Zr2TiN (space group No. 20) / r2SCAN / modulus of elasticity in shear 59 GPa / E-modulus 156 GPa
V2RuOs (space group No. 225) / r2SCAN / modulus of elasticity in shear 119 GPa / E-modulus 312 GPa
erbium stannate pyrochlore / r2SCAN / modulus of elasticity in shear 106 GPa / E-modulus 268 GPa
Ti5N2 (space group No. 15) / r²SCAN+rVV10 / modulus of elasticity in shear 98 GPa / E-modulus 250 GPa
B2 MgAu / r2SCAN / modulus of elasticity in shear 33 GPa / E-modulus 90 GPa
double perovskite Sr2CaUO6 / r²SCAN+rVV10 / modulus of elasticity in shear 52 GPa / E-modulus 136 GPa
NaIn2AsSe2 (space group No. 119) / r²SCAN+rVV10 / modulus of elasticity in shear 10 GPa / E-modulus 27 GPa
hexagonal dinickel silicide / r2SCAN / modulus of elasticity in shear 68 GPa / E-modulus 186 GPa; vs experiment: Ni2Si (Pnma): Young's modulus 160.88 GPa